Bi1 Se4 U1 in C2/m | HSE06 | calculated electronic band gap of a single layer: 1.78 eV
BeSnAsP in I212121, Li on Be's site, in the growth that favours it most | r²SCAN with HSE06 band edges | ΔE_f(q = 0) with the Fermi energy at the VBM: 1.39 eV | ΔE_f(q = -1) with the Fermi energy at the VBM: 1.42 eV
MnTe2O5 in Pbcn | r²SCAN+U | heat of formation: -1.43 eV atom⁻¹
F2 O6 S2 Sn1(001) in P21/c, top layer O, then O, S, F, O, F and Sn, from the bulk band edges | r²SCAN+rVV10 | electron affinity: 4.19 eV